DFT results

When a Vac_{N}⁰ center in Ti₃AlN₂ [P6₃/mmc] (48-atom cell, from the pure elements) is calculated with r2SCAN, the defect formation enthalpy ΔH_f is 3.88 eV. When Zn₂WCu₁₂ [C2/m] is calculated with r2SCAN, the formation energy from the elements is 0.16 eV/atom.